Calculated properties

Within LC-ωPBE-D3(BJ)/SMD//B3LYP-D4, the solution-phase Si-Si bond oxidation of SiH2(SiH3)-SiH3 (Si cluster model, oxidizer: H2O2, solvent: water) (multistep oxidation in 1 M etchant with 4 extra explicit solvent waters) (remark: this method missed its lab check; in ωB97M-V/SMD it lies below a neighboring minimum, so is no barrier from that side) is found to have a first transition-state Gibbs energy referenced to infinitely separated reactants (silicon–oxygen bond formation and 2 hydrogen transfers, 25 °C) of 91.9 kJ mol⁻¹. Within RPBE//rev-vdW-DF2, the reaction Hf(NH3)CpCl* → Hf(HCl)(NH2)(Cp)* on Hf/N-terminated HfN(100) (remark: only an estimate, as no saddle converged; a reactant or product has no intact minimum) is found to have an E_a from the adsorbed reactant of 1.89 eV. The Ir_Cu + C_i defect complex in copper (Fm-3m) (108-site supercell, pair separation 1.89 Å, 4 common host neighbors, C coordinated by 5 Cu) was studied in RPBE on rescaled r2SCAN geometries (remark: not checked against measurements), where its E_b (positive if bound) equals 0.562 eV. Within LAK on r2SCAN geometries, an In atom (bonded to 5 O and 1 H; to 5 O without the defect; 1.95 Å from the defect) at interstitial H (charge -1; as H on metal; nearest metals In at 1.9 Å, In at 2.0 Å, Zn at 2.3 Å, Zn at 2.8 Å and In at 3.2 Å) in amorphous In-Ga-Zn oxide (In:Ga:Zn = 3:1:2) (remark: such values missed their lab check, which had only other elements; a learned potential made the glass; usually not the lowest form at this charge) is found to have a ¹¹⁵In quadrupolar coupling constant C_Q of 231 MHz. a free-standing (110) film of 6 cation layers cut from tetragonal (P42/nmc) Hf0.5Zr0.5O2 (indexed on a 3.6 × 3.6 × 5.2 Å cell, Hf and Zr in alternate planes, with 1 × (3 O replaced by 2 N) on each face per 26 Å² cell) was studied in one-shot HSE06 on r2SCAN+rVV10 orbitals and geometries (remark: not checked against measurements; it may have no barrier to the lower form; only metastable), where its specific surface energy (mean of both faces, relative to the crystal and free NH3 and H2O at 0 K) equals 4.64 J m-2 and its energy with respect to the bulk monoclinic (P21/c) phase and isolated NH3 and H2O molecules at 0 K equals 1392.9 meV per cation. Within transition-state theory with Eckart tunneling on PW6B95-D3(BJ)//ωB97X-D3(BJ), the gas-phase reaction CoCp2 + SiCl(OSiH3)3 → CoCpCl + Si(OSiH3)3(cyclo[CHCHCHCHCH]) (second reactant: a molecular model of a chloride; surface modeled: silica) (remark: not checked against measurements; needs a change of spin, so may be far slower; another path, which needs no crossing of spins, may set the rate) is found to have a base-10 logarithm of the bimolecular rate constant in cm³/(molecule·s) at 100 °C for the quartet pathway in the high-pressure limit of -34.3, a base-10 logarithm of the bimolecular rate constant in cm³/(molecule·s) at 200 °C for the quartet pathway in the high-pressure limit of -30.4, a base-10 logarithm of the bimolecular rate constant in cm³/(molecule·s) at 300 °C for the quartet pathway in the high-pressure limit of -27.9 and a base-10 logarithm of the bimolecular rate constant in cm³/(molecule·s) at 400 °C for the quartet pathway in the high-pressure limit of -26.0. Within HSE06 on r2SCAN geometries, the recoil ejection of OSiCl3 from the surface of α-quartz SiO2(0001) with 9.7 geminal silanols per nm², then modified (OH replaced by Cl: 9.7 per nm²) (kick along the outward normal to the group OSiCl3 as a whole, which has 1 O-Si bond to the surface and whose O lies 2.95 Å below the highest atom, 1.44 nm² cell at 0 K) (remark: not checked against measurements) is found to have a ΔE for removal of neutral OSiCl3 to infinity (all atoms frozen) of 5.29 eV. The recoil ejection of InCl from the surface of rearranged amorphous InGaZnO4 with OH, then modified by adding 0.9 HCl per nm² (single trajectory, recoil energy 10.08 eV, whole InCl group kicked along the outward surface normal, 5 In–O bonds to the surface, group's In atom 1.94 Å below the topmost atom, 1.16 nm² cell, 0 K) was studied in r2SCAN molecular dynamics (remark: may be off, as the trajectory didn't conserve energy well; a learned potential made the glass), where its off-normal angle of the InCl(OH)2 trajectory as it gets clear of the surface equals 26 deg, its tangential translational energy of the InCl(OH)2 fragment as it breaks free of the surface equals 0.17 eV, its rovibrational kinetic energy of InCl(OH)2 as it clears the surface equals 0.48 eV, its lattice kinetic energy as the departing InCl(OH)2 clears the slab equals 1.45 eV and its displacement of the most displaced slab atom as the departing InCl(OH)2 clears the surface equals 1.43 Å. A substitutional Ca impurity at the Y site complexed with a substitutional Ca impurity at the Y site in cubic yttrium(III) oxide (Ia-3) (charge -1, spin 1/2, on the Y site with 6 O at a mean 2.28 Å and the Y site with 6 O at a mean 2.28 Å, about C1 symmetry, nucleus: O with 3 Y at 2.25 to 2.28 Å and 1 Ca at 2.31 Å, 2.93 Å from the atom with the most spin) was studied in HSE06 (remark: this charge is never the stable one), where its N_p↑ − N_p↓ in the atom's PAW sphere equals 0.045 electrons. Within rev-vdW-DF2, an ordered monolayer of the phosphonic acid C6H2F5O3P (R-PO(OH)2 → RPO3H* + ½ H2, R = pentafluorophenyl) on adsorbate-free Mo(110) surface (Γ = 2.86 molecules nm⁻², 1/cell) (remark: this kind of calculation missed its lab check; such tilts were far too large) is found to have a chain tilt angle from the surface normal of 39 deg. An O atom (neighbours Ga at 1.85 Å (which has 5 O), Ga at 1.98 Å (5 O), In at 2.23 Å (6 O)) in amorphous In-Ga mixed oxide with a molar In-to-Ga ratio of 1:2 (defect-free quenched configuration #7, spectral broadening 1 eV, measured ZnO peak used as the energy calibration standard) was studied in LAK with a full core hole on r2SCAN geometries (remark: not checked against measurements; a learned potential made the glass), where its O K-edge XANES peak height (absolute cross section, peak 1 of 5) equals 0.89 Mb, its σ_peak (O K-edge, 2nd of 5 peaks) equals 0.87 Mb, its O K-edge absorption cross section at the 3rd of 5 peaks equals 0.61 Mb, its oxygen K-edge X-ray absorption cross section at peak 4 of 5 equals 0.60 Mb and its oxygen K-edge X-ray absorption cross section at peak 5 of 5 equals 0.40 Mb. Within HSE06, a substitutional Al impurity at the Zr site complexed with a substitutional Cl impurity at the O site in baddeleyite (zirconium oxide) (charge -1, spin 1/2, on the O site with 3 Zr at a mean 2.09 Å, about C1 symmetry, nucleus: Zr with 7 O at 2.05 to 2.31 Å, 5.65 Å from the atom with the most spin) is found to have a spin density integrated over the atom's Voronoi cell of 0.007 electrons, a s-projected spin magnetization within the atom's PAW sphere of 0.002 electrons and a d-orbital spin population in the atom's PAW sphere of 0.005 electrons.